{"compound": "CoFeMn", "space_group": "I4mm", "method": "PBEsol", "longitudinal sound speed in the polycrystalline material [km s⁻¹]": 5.690, "polycrystalline transverse sound velocity [km s⁻¹]": 3.300, "Debye characteristic temperature from elastic data [K]": 491.5}